{"formula": "orthorhombic Sr3Bi2F (strontium bismuth fluoride)", "sg": "Pnma", "xc": "r²SCAN+rVV10", "PDOS(E_F) of strontium 4d orbitals per eV per atom of Sr": 0.11, "PDOS(E_F) of bismuth 6s orbitals per eV per atom of Bi": 0.005, "PDOS(E_F) of bismuth 6p orbitals per eV per atom of Bi": 0.44, "PDOS(E_F) of fluorine 2p orbitals per eV per atom of F": 0.003}
{"formula": "orthorhombic RaMgS2 (radium magnesium sulfide)", "sg": "Pmmn", "xc": "r²SCAN", "bandgap (r2SCAN, SOC not included) [eV]": 2.90}